First-principles data

Formula  Symmetry  System  Functional  Surface energy [J/m²]
NiCoGeSi  Pmc2_1  (010) surface, 11.6 Å thick layer  PBEsol  2.22